Calculated properties

compound, symmetry, method, result
Ba3Au4In4, Immm, r²SCAN, Im ε_inter at ħω = 0.5 eV 70; Im ε_inter at ħω = 0.75 eV 44; Im ε_inter at ħω = 1 eV 34; Im ε_inter at ħω = 1.25 eV 24; Im ε_inter at ħω = 1.5 eV 19; Im ε_inter at ħω = 2 eV 10
Ba2Zr2O5, P4/mmm, r²SCAN, Im ε_inter at ħω = 0.5 eV 18; Im ε_inter at ħω = 0.75 eV 12; Im ε_inter at ħω = 1 eV 7.1; Im ε_inter at ħω = 1.25 eV 4.4; Im ε_inter at ħω = 1.5 eV 3.5; Im ε_inter at ħω = 2 eV 2.2
SrZrSb2, R3m, r2SCAN+rVV10, Im ε_inter at ħω = 3 eV 9.7; Im ε_inter at ħω = 5 eV 8.2
Sr2Ag7Al12, P-6, r²SCAN, Im ε_inter at ħω = 0.5 eV 110; Im ε_inter at ħω = 0.75 eV 75; Im ε_inter at ħω = 1 eV 51; Im ε_inter at ħω = 1.25 eV 36; Im ε_inter at ħω = 1.5 eV 32; Im ε_inter at ħω = 2 eV 30